Simulation summary

With OFR2, we obtain for Fe7Pt (space group Pmmm, No. 47) (in the unit cell of Fe7Ni) a total magnetic moment per atom of 2.3 μB per atom. Calculations on zinc thiogallate (ZnGa2S4) (space group P-3m1, No. 164) (pressure: 2 GPa) with HSE06+D3 yield a calculated energy gap of 1.7 eV.